DFT results

[r2SCAN meta-GGA] ScNbO4 in I41/a: optical dielectric constant = 5.32, lowest zone-centre optical mode frequency = -91 cm^-1, top of the phonon spectrum at Γ with the LO–TO correction applied = 835 cm^-1
[HSE06+D3] Pb2OS in P4/nmm, no. 129: optical dielectric constant = 8.24, lowest zone-centre optical mode frequency = -12 cm^-1, top of the phonon spectrum at Γ with the LO–TO correction applied = 488 cm^-1